InP, Sn–vacancy complex (Sn_In–V_P), charge +2, atom: Sn with 3 P at 2.60 to 2.61 Å, part of the defect
functional: r2SCAN
Bader charge of Sn (ground state): 0.57 e